First-principles data

GW (G₀W₀@r2SCAN) run on PdTeO3 (P21/m) finished: calculated VBM–CBM gap = 1.76 eV
GGA-PBEsol run on Cu2Ga3Sn (Cmmm) finished: lowest zone-center optical phonon frequency (negative if imaginary) = -44.91 cm^-1
r²SCAN run on RuFe2ZnC (P4/mmm) finished: net spin moment = 0.90 μ_B/atom
MACE-MPA-0 (machine-learned potential) run on CoPd5 (C2/m) finished: volume = 14.9 A^3/atom
GGA-PBEsol run on Cu6InSn (P-6m2), +0.75% biaxial strain in the (0001) plane finished: density of states within about 0.2 eV of the Fermi energy = 0.308 states/eV per atom, strain energy = 0.733 meV/atom, mean in-plane stress σ_∥ (positive = tensile) = 1.296 GPa
DFT-LDA run on Li2BeSnSe4 (I-4), external pressure of 1.5 GPa finished: average electron effective mass = 0.28 m0
vdW-DF-cx run on ScRh4In3 (R-3m) finished: calculated VBM–CBM gap = 0.00 eV
r²SCAN run on CaSnS2 (R-3m) finished: volume = 24.3 A^3/atom
r²SCAN run on CdMnSi (P4/nmm) finished: volume = 16.1 A^3/atom
r²SCAN run on half-Heusler TbPtSb finished: net spin moment = 2.00 μ_B/atom
r²SCAN run on K3TaSeTe3 (R3m), uniaxial [0001] strain of +1% finished: hole conductivity effective mass (directional harmonic mean) = 0.710 m0
MACE-MPA-0 (machine-learned potential) run on LiCa4TaNb2O12 (I4/mmm) finished: volume = 12.9 A^3/atom
PET-OMAD-S (machine-learned potential) run on Na4Tl4As3P (P1) finished: lowest zone-center optical phonon frequency (negative if imaginary) = 22.71 cm^-1
GGA-PBEsol run on CoPt6Sn (P4/mmm), biaxial ε_∥ = +2%, (001) plane finished: calculated VBM–CBM gap = 0.00 eV
r²SCAN run on Sr3Ca3Ge10 (C2) finished: theoretical density = 4.739 g/cm^3, average nearest-neighbour interatomic distance = 2.811 Å, unit-cell parameter a = 7.995 Å, length of lattice vector b = 9.814 Å, unit-cell parameter c = 9.909 Å, β angle of the conventional unit cell = 90.12 deg
PET-OMat-S (machine-learned potential) run on LiNbPtZn (F-43m) finished: Hill shear modulus = 64.13 GPa, isotropic Young's modulus in the Voigt–Reuss–Hill (VRH) scheme = 167.4 GPa, elastic tensor component C11 = 183.0 GPa, elastic tensor component C12 = 123.4 GPa, elastic tensor component C44 = 106.4 GPa, Hill-averaged Poisson ratio = 0.305
GGA-PBEsol run on Ni3Rh5 (P4/mmm) finished: calculated VBM–CBM gap = 0.00 eV
PBEsol+SOC run on ScMnAu2 (P4/mmm), on the lattice of ScMnPt2 finished: density of states within about 0.2 eV of the Fermi energy = 0.837 states/eV per atom, maximum site-projected spin moment = 2.824 μ_B, maximum absolute site-resolved orbital moment m_orb = 0.031 μ_B
HISS run on AlB2-type MnB2 (P6/mmm) finished: calculated VBM–CBM gap = 0.00 eV; vs measured: band gap 0 eV (a metal, no gap)
PET-MAD-S 1.6 (machine-learned potential) run on CaCdGa3 (I-4m2) (remark: without LO-TO splitting) finished: highest Γ-point phonon frequency = 246 cm^-1
DFT-LDA run on C16H10ZnN4S4 (C2) (remark: doubtful: it includes the strain energy of another functional's geometry) finished: formation energy per atom = -0.05 eV atom⁻¹
r²SCAN run on CaPbF6 (R-3) (remark: doubtful: the cell is unstable against strain in DFT) finished: elastic tensor component C11 = 74.50 GPa, elastic tensor component C12 = 60.16 GPa, elastic tensor component C13 = 28.59 GPa, elastic tensor component C33 = 130.7 GPa, elastic tensor component C44 = -10.25 GPa
optB88-vdW run on TiIrO4 (Pmmm) (remark: doubtful: it includes the strain energy of another functional's geometry) finished: ΔE relative to the I41md configuration = -18.71 meV/atom
PBEsol+DMFT run on Ru3RhCo3 (R3m) finished: largest long-lived d-shell local moment in the paramagnetic state = 0.659 μ_B, largest equal-time local magnetic moment of any d shell = 1.621 μ_B, quasiparticle mass enhancement factor m*/m_b = 1.683